Computed values

Within r2SCAN + spin-orbit coupling, holes in O8 Sn1 W2 (space group P2/c, No. 13) (remark: The holes are so heavy that they may hop rather than move in bands, which the calculation assumes) is found to have a Seebeck coefficient at 600 K (doping 1e+18 per cm³) of 845 μV/K, a Seebeck coefficient at 600 K (doping 1e+19 per cm³) of 647 μV/K, a Seebeck coefficient at 600 K (doping 1e+20 per cm³) of 448 μV/K and a Seebeck coefficient at 600 K (doping 1e+21 per cm³) of 250 μV/K. Electrons in Ag2 Ca1 S4 Sn1 (space group I-42m, No. 121) was studied in HSE06 + spin-orbit coupling, where its Seebeck coefficient at 600 K (doping 1e+18 per cm³) equals -422 μV/K, its Seebeck coefficient at 600 K (doping 1e+19 per cm³) equals -230 μV/K and its Seebeck coefficient at 600 K (doping 1e+20 per cm³) equals -82 μV/K. Within r2SCAN + spin-orbit coupling, electrons in Cu2 Se2 Si1 Te2 Zn1 (space group Fmm2, No. 42) (remark: The undoped crystal's own electrons and holes change the coefficient by 10 μV/K or more up to 10¹⁸ per cm³ at 600 K and up to 10¹⁹ at 900 K, and the second set's often at heavier doping and lower temperature too. Those values hang on the gap, and on giving electrons and holes the same relaxation time. r2SCAN usually makes a gap too narrow. HSE06 gives these bands a gap of 0.85 eV) is found to have a Seebeck coefficient at 600 K (doping 1e+18 per cm³) of -203 μV/K, a Seebeck coefficient at 600 K (doping 1e+19 per cm³) of -233 μV/K and a Seebeck coefficient at 600 K (doping 1e+20 per cm³) of -100 μV/K. Within r2SCAN + spin-orbit coupling, electrons in Al4 As2 O9 (space group Pbam, No. 55) is found to have a Seebeck coefficient at 600 K (doping 1e+18 per cm³) of -567 μV/K, a Seebeck coefficient at 600 K (doping 1e+19 per cm³) of -370 μV/K, a Seebeck coefficient at 600 K (doping 1e+20 per cm³) of -184 μV/K and a Seebeck coefficient at 600 K (doping 1e+21 per cm³) of -58 μV/K.